Computed values

Within GGA-PBEsol, TaIr [Pm-3m] is found to have a DOS within ~0.2 eV of E$_F$ of 1.306 states/eV per atom and an avg. Fermi velocity v$_F$ of 4.887 10⁵ m/s. Within rSCAN, CrW$_3$C$_2$N$_2$ [P3m1] is found to have a DOS within ~0.2 eV of E$_F$ of 0.335 states/eV per atom. 2H-NbSe$_2$ was studied in MS-B86bl, where its DOS within ~0.2 eV of E$_F$ equals 0.911 states/eV per atom. Ni$_2$Cu$_2$Al$_3$ [I4mm] was studied in rev-vdW-DF2, where its DOS within ~0.2 eV of E$_F$ equals 0.334 states/eV per atom.